HfCl4 adsorbed on bare Ta(110), coverage 0.81 per nm², intact / r²SCAN+rVV10 (remark: partly dissociated, with a bond stretched by over 18%) / shortest bond from adsorbate Hf to surface Ta: 2.76 Å / shortest bond from adsorbate Cl to surface Ta: 2.59 Å / largest change in Hf-Cl bond length on adsorption: 0.532 Å